First-principles data

At the r²SCAN+DMFT at 600 K with no U on the anions and a fixed double counting, paramagnetic, from the conductivity under 0.5 eV level, Ni2GaS3 in Cc, no. 9 (double counting: fixed, kelvin: 600, wavelength: 633) shows a DMFT plasma energy from the partial conductivity sum rule with a cutoff of 0.5 eV of 3.63 eV. According to the study of adsorption in HSE06 (starting from r²SCAN's structures), the (100) facet of Cu2SiS3 in Imm2, no. 44 has a DFT-HSE06 adsorption energy of atomic oxygen of 1.64 eV. According to r²SCAN, the (112) facet of LaPr3 in I4/mmm, no. 139 has a WF of 3.17 eV. At the r²SCAN level, Hf8C2N3 in C2/m shows an elongation of the Wulff shape of 1.04, an equilibrium morphology flatness of 1.05, a percentage of total facet area from the dominant form in the equilibrium morphology of 28 %, an average surface energy γ_avg of the Wulff particle of 2.234 J/m², an energy of formation for a particle 5 nanometres in size of -0.949 eV per atom and a sphericity of the equilibrium crystal shape of 0.94. According to r²SCAN, Hf3C2O in C2/m has a formation energy from the elements of -1.67 eV per atom. According to r²SCAN+rVV10, BaCu2O2 in I4_1/amd, no. 141 has a net spin moment of 0.00 μB/atom. According to optB86b-vdW, Sb2Te2S in R-3m, no. 166 has a vacuum-level shift from one side of a freestanding layer to the other of 0.00 eV. At the r²SCAN level, the neutral manganese vacancy (VMn) in MnRuAs2 in Pmc2_1, no. 26 (Mn-rich conditions) shows a defect formation enthalpy ΔHf of 1.18 eV. According to HSE06, LiAgO in I4/mmm, no. 139 has a calculated band-gap energy of 2.39 eV. At the r²SCAN+rVV10 level, FeZrCl6 in P-31c shows a bulk modulus B of 17 GPa. At the r²SCAN+rVV10 level, V6AuSi in Pm-3, no. 200 shows a volume per atom of 13.4 Å^3/atom. At the r²SCAN level, GdZnSn2 in P4/nmm, no. 129 shows a highest magnetic moment on any atom of 7.16 μ_B, a spontaneous magnetization of 0.00 T, a magnitude of the spin polarisation P at the Fermi energy of 0.00 % and an energy advantage of parallel spin alignment over the best alternative arrangement of -10 meV per magnetic atom. According to r²SCAN, BaRu2P2 in I4/mmm, no. 139 has a formation energy from the elements of -1.08 eV per atom. At the the study of adsorption in HSE06 (starting from r²SCAN's structures) level, the (01-12) facet of icosahedral boron arsenide (B6As) (slab: large) shows a DFT-HSE06 adsorption energy of atomic oxygen of 0.55 eV, a DFT-HSE06 adsorption energy of atomic sulfur of -1.51 eV and an E_ads(O) − E_ads(S) (HSE06) of 2.065 eV. According to r²SCAN, W15RhC16 in Fmm2, no. 42 has a net spin moment of 0.00 μB/atom. At the G0W0@r²SCAN (with r²SCAN's spin-orbit coupling added) level, lithium zinc chloride (Li2ZnCl4) in Pnma, no. 62 shows a calculated smallest direct gap from G0W0 with spin-orbit coupling of 7.85 eV and a calculated energy difference between the lowest direct and fundamental quasiparticle gaps (G₀W₀ including spin–orbit coupling) of 0.00 eV.